Simulation summary

Crystal	Symmetry	System	Method	Calculated band gap [eV]
ReNi4	I4/m	-	r2SCAN+rVV10	0.00
GaAl₂B₂P₅	Imm2	-	DFT-HSE06	1.53
Ir6Al2B	-	(111) film, about 9 Å thick (on the ordered crystal's own axes), with Ga for the outermost Al	HSEsol	0.00
Ag5Al	P-62m	(10-10) surface, 17.1 Å film	WC	0.00
W-Ir-Rh compound W₂IrRh	-	(110) thin film, thickness ~8 Å, Ni replacing the outermost Rh atoms	DFT-HSE06	0.00
Zr-Cu-Ga compound ZrCuGa	P6̄m2	-	DFT-HSE06	0.00
PdNiP (palladium nickel phosphide)	P4/nmm	-	DFT-HSE06	0.00
FrNa₂Cu₃P₂ (francium sodium copper phosphide)	R3̄m	-	BEEF-vdW	0.74